A substitutional Pb impurity at the Au site (Pb_Au) in Ca₂AuAg (space group Fm3̄m, cubic) (1 in 8) was studied in r²SCAN+SOC (remark: doubtful), where its substitution energy equals 0.1 eV.